First-principles data

GdFe3(BO3)4 (space group R32, rhombohedral) / PBE+D3 (remark: D3 may have made this false) / elastic stiffness constant C33: 191 GPa / elastic stiffness constant C44: 40.0 GPa / elastic stiffness constant C66: 60.3 GPa